Simulation summary

We ran r²SCAN on Ca incorporated on the Ga sublattice next to B incorporated on the Ga sublattice in GaN (charge 0, Cs symmetry, local vibrational mode: the 5th highest of 9, mostly of atoms other than the defect's B, in a phonon gap) and found that its share of the mode's kinetic energy (on an N 1.54 Å from the defect's B, the higher in share of 2 such) is 0.41, its share of the mode's kinetic energy (on an N 1.44 Å from the defect's B) is 0.34, its share of the mode's kinetic energy (on a nearby Ca) is 0.06 and its share of the mode's kinetic energy (on an N 1.54 Å from the defect's B, the lower in share of 2 such) is 0.03.
We ran r²SCAN on the Ga vacancy next to B incorporated on the Ga sublattice in GaAs (charge -1, Cs symmetry, local vibrational mode: the 2nd highest of 3) and found that its share of the mode's kinetic energy (on the defect's B) is 0.93, its share of the mode's kinetic energy (on an As 2.19 Å from the defect's B, the higher in share of 2 such) is 0.02, its share of the mode's kinetic energy (on an As 2.19 Å from the defect's B, the lower in share of 2 such) is 0.02 and its angle of the motion from a ⟨110⟩ direction (for the defect's B) is 1 degrees.
We ran r²SCAN on a native C interstitial next to an Al substitutional in cubic diamond (C) (charge -2, Cs symmetry, local vibrational mode: the 5th highest of 5 found about its light atoms, mostly of atoms other than the defect's C) (remark: the defect has a further local mode, which wasn't calculated) and found that its share of the mode's kinetic energy (on a C 1.39 Å from the defect's C) is 0.24, its share of the mode's kinetic energy (on a C 1.38 Å from the defect's C) is 0.18, its share of the mode's kinetic energy (on a nearby C, the highest in share of 3 such) is 0.14, its share of the mode's kinetic energy (on a C 1.32 Å from the defect's C) is 0.10, its share of the mode's kinetic energy (on a nearby C, the 2nd highest in share of 3 such) is 0.07 and its share of the mode's kinetic energy (on the defect's C) is 0.04.
When antisite P on the In sublattice next to Mg incorporated on the In sublattice in InP (charge -1, C1 symmetry, local vibrational mode: the 8th highest of 14 found about its light atoms, mostly of atoms other than the defect's P and Mg, in a phonon gap) is calculated with r²SCAN (remark: further local modes may be missing), the share of the mode's kinetic energy (on a P 2.28 Å from the defect's P) is 0.59, the share of the mode's kinetic energy (on a P 2.26 Å from the defect's P) is 0.15 and the share of the mode's kinetic energy (on the defect's P) is 0.06.